r2SCAN predicts that CuAlO$_{2}$–CuGaO$_{2}$ alloy (50% CuGaO$_{2}$) doped with Mg to 10^19.9 cm⁻³, grown at 700 °C, anion share 0.6, copper share 1 and a hydrogen partial pressure of 10^−2 bar, with a post-growth anneal at 600 °C (remark: hydrogen from H2 or its compound with the anion, whichever gives it the lower chemical potential) has a log10 of the holes per cm³ of 18.71 and an acceptor level of 0.497 eV. HSE (33% exact exchange) defect energies with PBEsol corrections in mass action predicts that 550 °C-grown GaAs + 50% GaSb alloy (anion share 0.3, Zn dopant at 10^19.3 atoms/cm³) has a log10 of the holes per cm³ of 19.30 and a log10 of the compensating charge per cm³ of 13.1.